Simulation summary

Task: estimate the HISS result for amorphous indium gallium zinc oxide (In:Ga:Zn = 3:1:2 in atomic ratio) with interstitial oxygen (at a site where it rests at charge 0 as a peroxide ion, with O bonded to Zn at 1.99 Å, In at 2.29 Å, In at 2.36 Å, and O bonded to In at 2.15 Å, In at 2.48 Å) (remark: a learned potential made the glass; not checked against measurements, and a related check on crystals missed; one site in one model).
Answer: trap depth E$_c$ − E$_t$ (0/2−) 1.39 eV and trap level E$_t$ − E$_v$ (0/2−) 1.72 eV